At the harmonic transition-state theory on r2SCAN+rVV10//rev-vdW-DF2 level, the dissociation of adsorbed SiHCl3 into adsorbed SiHCl2 and Cl on the Si/Ti-terminated Ti5Si3(0001) surface (remark: the same calculation in rev-vdW-DF2 missed its lab check on barriers; run without spin, with rev-vdW-DF2's change with spin added; the program warned about an electronic state; the saddle has no imaginary mode on a rigid slab; the barrier may be too low, as DFT didn't follow the whole path; it probably has a faster way to split) shows a log10 of the forward rate constant in s⁻¹ at 200 °C of 11.6, a log10 of the forward rate constant in s⁻¹ at 300 °C of 11.9, a log10 of the forward rate constant in s⁻¹ at 400 °C of 12.1 and a log10 kb (s⁻¹ per site, unit coverages) at 300 °C of -5.6.
According to r2SCAN meta-GGA, Zn2SnO4 (P4122) doped with 1.5×10^21 cm^-3 Ta on Sn sites (12.5% substitution) (regularly spaced neutral dopants, constrained to the pristine r2SCAN cell, no SO coupling) (remark: not checked against measurements) has a penetration of the Fermi level into the conduction band of 1.286 eV.
According to rev-vdW-DF2, an ordered monolayer of the thiol C18H38S (R-SH → RS* + H*, R = octadecyl, H* on a surface anion) on clean hexagonal La2O3(0001) (grafting density 3.74 molecules/nm², 2 per simulation cell) (remark: this kind of calculation missed its lab check; such changes were mostly too negative; includes a rearrangement of the surface) has a work function shift ΔΦ on coating (vacuum-level step, excluding band bending) of -0.47 eV.
According to HSE06 hybrid DFT, interstitial O in HfO2 in Pca21 (net spin 0 μB at charge +2 and 1 μB at charge +1, in a metastable form at charge +2) (remark: one charge is never the lowest (negative U); such values missed their lab check) has a Franck–Condon energy EFC in final charge state +1, from the ground-state geometry of initial charge state +2 of 4.35 eV.
At the PBEsol on rescaled r2SCAN geometries level, a freestanding 0.66 nm thick membrane with (100) surface orientation, made of tantalum nitride in Fm-3m (3-atomic-layer-thick film) shows a g(EF), electronic density of states per atom at the Fermi level of 0.895 states/(eV atom).
At the transition-state theory on r2SCAN+rVV10 level, the reaction Zn-O-H* + Ti(OMe)4 → Zn-O-Ti(OMe)3* + MeOH (next cycle's ligand exchange; following O-H* + ZnMe2 → O-ZnMe* + CH4 and then O-ZnMe* + H2O → O-Zn(OH)* + CH4; the grafted Zn is bonded to one O and one OH of the surface) on low-cristobalite SiO2(101) carrying 4.9 single (Q³) SiOH groups per 100 Å² (computational cell spanning 1.63 nm^2) (remark: this method missed its lab check on barriers; the products lie above the transition state) shows a log10 of the rate constant (s⁻¹) for reaction from the adsorbed state at 100 °C of 3.0, a log10 of the rate constant (s⁻¹) for reaction from the adsorbed state at 200 °C of 5.0, a log10 of the rate constant (s⁻¹) for reaction from the adsorbed state at 300 °C of 6.4 and a log10 of the rate constant (s⁻¹) for reaction from the adsorbed state at 400 °C of 7.3.
At the DFT (PBEsol) level, 6-atom Sb cluster on clean Ge(100), p(2×2) asymmetric-dimer reconstruction (unreacted adsorbed state) (remark: the same calculation in r2SCAN+rVV10 missed its lab check; may include a change of the surface itself) shows a total energy difference, heaped or upright configuration minus flat-lying configuration of 0.33 eV.
According to binary-encounter-Bethe (BEB) theory on G0W0 levels//ωB97X-D3(BJ), gaseous Cr(CO)4(NCMe) (name: (acetonitrile)tetracarbonylchromium) (remark: not checked against measurements) has a maximum total electron-impact ionization cross section of 24.2 Å² and an electron kinetic energy at the ionisation cross-section peak (E_peak) of 88 eV.
At the harmonic transition-state theory on r2SCAN+rVV10//rev-vdW-DF2 level, Si3H8* → SiH3SiH2SiH2* + H* on Ni/Si-terminated NiSi(111) with 2.6 preadsorbed PF3 per nm² (periodic surface cell of 1.16 square nanometres) (remark: the same calculation in rev-vdW-DF2 missed its lab check on clean surfaces' barriers; an adsorbed state may be short-lived) shows a log10 of the forward rate constant in s⁻¹ at 200 °C of 11.4, a log10 of the forward rate constant in s⁻¹ at 300 °C of 11.6 and a log10 of the forward rate constant in s⁻¹ at 400 °C of 11.8.
At the HSE06 hybrid DFT level, polar orthorhombic (Pca21) HfO2 with Mg on 3.12% of the cation sites and Mo on 3.12% of the cation sites (σ = 0, Hf30MgMoO64 SQS (one configuration), monodomain, direction 1 = longest axis, direction 3 = +P defined from the fluorite structure) (remark: not checked against measurements) shows an elastic tensor component C11 of 308 GPa, an elastic tensor component C22 of 397 GPa, an elastic tensor component C33 of 394 GPa, an elastic tensor component C23 of 121 GPa, an elastic tensor component C13 of 79 GPa and an elastic tensor component C12 of 113 GPa.
At the DFT (PBEsol) level, a 3-atom Nb cluster on bare TaC(100) (lowest form found, unreacted with the surface) (remark: the same calculation in r2SCAN+rVV10 missed its lab check; the program warned about an electronic state) shows a per-atom atomization energy of the supported cluster, to free atoms and the bare surface of 6.29 eV.
According to r2SCAN meta-GGA, an O atom (bonded to 2 Ga and 2 Zn; 3.10 Å from the defect) at an O vacancy (charge 0; the missing O was bonded to 2 In and 1 Zn; nearest metals In at 1.7 Å, In at 1.9 Å, Zn at 2.0 Å, Zn at 2.9 Å and Ga at 3.6 Å) in a-In–Ga–Zn–O with cation ratio In:Ga:Zn = 2:1:2 (remark: such values missed their lab check; a learned potential made the glass) has a ¹⁷O quadrupolar coupling constant C_Q of -2.20 MHz and a quadrupole asymmetry parameter η of 0.45.
At the RPBE//r2SCAN+rVV10 level, the reaction Ga(C2H5)3(g) → Ga(C2H5)2* + C2H5* (dissociative adsorption; Ga(C2H5)2 goes to the N atom and C2H5 to the Al atom) at two top atoms that face each other across a trough (bare Al and bare N) on clean AlN (10-10) facet (1.23 nm² simulation cell) (remark: not checked against measurements) shows an E_ads before reaction (negative = bound) of -0.52 eV and a reaction energy ΔE, separated reactants → product of -0.69 eV.
According to ωB97M-V//r2SCAN+rVV10, the reaction Fe* + 3 F* + 3 HCl(g) → Fe vacancy + FeCl3(g) + 3 HF(g) at a top Fe atom (originally bonded to 5 F) on 5-coordinated surface site of FeF3 (01-12) (in-plane supercell area: 1.33 nm2) (remark: r2SCAN+rVV10 missed its lab check on which materials etch) has an energy of the overall reaction per atom removed of 4.06 eV.
At the rev-vdW-DF2 level, CH3CHI on (CH3)3CN-precovered Mo(110) (2.9 (CH3)3CN/nm²) (periodic surface cell of 1.75 square nanometres) shows a shortest I–Mo bond length between adsorbate and surface of 2.81 Å, a longest C-H bond length in the adsorbate of 1.11 Å, a C–C bond distance in the adsorbate of 1.50 Å and a r(C–I) within the adsorbate of 2.29 Å.
At the r2SCAN ΔSCF level, Cu on Ga's site next to Ga on As's site in zinc-blende GaAs in F-43m (charge -2, atom: Cu with 3 As at 2.33 Å and 1 Ga at 2.66 Å, part of the defect) (remark: such values missed their lab check, which had only other elements; one k-point can split like atoms by about 0.3 eV) shows a Cu 2p core-level binding energy shift relative to substitutional Cu on the Ga site in charge state -2 of 0.61 eV, a Cu 2p BE shift due to initial-state effects, relative to the Cu-on-Ga defect at q = -2 of 0.59 eV and a final-state contribution to the Cu 2p core-level shift relative to Cu on the Ga site in charge state -2 of 0.02 eV.
At the r2SCAN meta-GGA level, an O atom (bonded to 4 In; 3.37 Å from the defect) at an O vacancy holding two H (charge 0; as two H on metals; the missing O was bonded to 3 In and 1 Ga; nearest metals Ga at 2.1 Å, In at 2.2 Å, In at 2.2 Å, In at 2.3 Å and In at 3.6 Å) in indium gallium oxide (amorphous, 3 In per 1 Ga) (remark: such values missed their lab check; a learned potential made the glass) shows a ¹⁷O quadrupolar coupling constant C_Q of -1.84 MHz and a quadrupole asymmetry parameter η of 0.71.
At the HSE06 on r2SCAN geometries level, an O atom (bonded to 4 Zn; 3.65 Å from the defect) at an O vacancy with one H 3.9 Å away (charge -1; as H on metal; the missing O was bonded to 1 In and 3 Zn; the metals nearest to the vacant site are In at 1.7 Å, Zn at 1.8 Å, In at 2.4 Å, In at 2.5 Å and Zn at 3.2 Å) in amorphous In-Zn oxide (In:Zn = 1:2) (remark: such values missed their lab check; a learned potential made the glass; it may ionize in a larger cell; metals trap two of the electrons, and in HSE06 such forms are almost never as stable as charge +1; includes a lasting rearrangement of the glass) shows a ¹⁷O quadrupolar coupling constant C_Q of 1.42 MHz.
At the transition-state theory on PBEsol level, a single manganese adatom at the B-type step edge, with its triangular microfacet, on hafnium (0001) (remark: the same calculation in r2SCAN+rVV10 missed its lab check on barriers; functionals disagree on its spin; the prefactor is assumed, and may be tenfold off) shows an interlayer mass-transport rate per path, exchange mechanism, downward, at 25 °C of 8e+06 s⁻¹, an interlayer mass-transport rate per path, exchange mechanism, downward, at 100 °C of 9.5e+07 s⁻¹, an interlayer mass-transport rate per path, exchange mechanism, downward, at 250 °C of 1.6e+09 s⁻¹ and an interlayer mass-transport rate per path, exchange mechanism, downward, at 400 °C of 7.6e+09 s⁻¹.
According to r2SCAN meta-GGA, heavily manganese-doped silicon (Fd-3m, 3.12% of sites substituted, 1.5×10²¹ cm⁻³) (regularly spaced neutral dopants, constrained to the pristine r2SCAN cell, no SO coupling) (remark: not checked against measurements; its carriers are neither clearly free nor bound) has a spin-down (minority) shift on doping of the lowest branch of the split conduction band edge of -0.011 eV, a weight of the conduction band minimum (CBM) state in its lowest split level, minority spin of 77 %, a minority-spin CB edge shift (doped − undoped), second-lowest split level of 0.786 eV and a minority-spin spectral weight of the second-lowest level of the split conduction band edge of 10 %.
At the r2SCAN meta-GGA level, an In atom (bonded to 5 O; 3.21 Å from the defect) at an O vacancy holding one H (charge +1; as H on metal; the missing O was bonded to 2 In and 1 Ga; nearest metals In at 1.8 Å, In at 2.2 Å, Ga at 2.8 Å, In at 3.2 Å and In at 3.6 Å) in a-In–Ga–Zn–O with cation ratio In:Ga:Zn = 10:1:1 (remark: such values missed their lab check, which had only other elements; a learned potential made the glass) shows a ¹¹⁵In quadrupolar coupling constant C_Q of -223 MHz and a quadrupole asymmetry parameter η of 0.60.
At the CCSD(T)//ωB97X-D3(BJ) level, gaseous Co(SiCl3)(CO) (name: carbonyl(trichlorosilyl)cobalt) (remark: not checked against measurements; spin-contaminated) shows an adiabatic ionization energy (rearranged cation) of 7.35 eV, an EA_ad of 2.44 eV and a vertical detachment energy (VDE) of the anion of 2.68 eV.
At the r2SCAN+rVV10 level, the reaction Si-N + HBr → Si-Br + H-N of one molecule with one Si-N bond in amorphous SiOCN containing 11 atomic percent hydrogen (modeled as Si40O40N18C10H14) (lowest among the bonds of this kind examined) (remark: this method missed its lab check on reaction energies; the glass is a bond-switching model) shows a ΔrE relative to the infinitely separated molecule and glass, negative if exoergic of -0.98 eV.
At the r2SCAN+rVV10 + harmonic transition-state theory on rescaled r2SCAN geometries and vibrations level, He migration by the interstitial mechanism in MoN in Pnma (in the fastest direction, along [010]) (remark: not checked against measurements; most of the impurity would be trapped at vacancies, so a measured diffusivity would be lower) shows a log₁₀[D(100 °C)/(m² s⁻¹)] of -20.6, a log₁₀[D(400 °C)/(m² s⁻¹)] of -14.3, a log₁₀[D(800 °C)/(m² s⁻¹)] of -11.4, an Arrhenius activation energy Ea of diffusion at 400 °C of 1.05 eV and a log10 of the diffusion pre-exponential factor D0 (m²/s) at 400 °C of -6.4.